revTPSS run on tetragonal HfMgAl₂ (#123) finished: density of states within about 0.2 eV of the Fermi level = 0.302 states/eV per atom, mean Fermi velocity = 7.165 10⁵ m/s
DFT-r2SCAN run on Rh5Ag (P4/mmm), at 4 GPa finished: density of states within about 0.2 eV of the Fermi level = 1.253 states/eV per atom
DFT-r2SCAN run on AgInSe2 (R-3m), +0.75% biaxial strain in the (11-20) plane finished: density of states within about 0.2 eV of the Fermi level = 0.217 states/eV per atom, mean Fermi velocity = 3.414 10⁵ m/s, energy relative to the unstrained cell = 0.843 meV/atom, mean in-plane stress, positive in tension = 0.795 GPa
AM05 run on orthorhombic TiAgB (#63), biaxially strained by +2.4% in the (100) plane finished: density of states within about 0.2 eV of the Fermi level = 0.469 states/eV per atom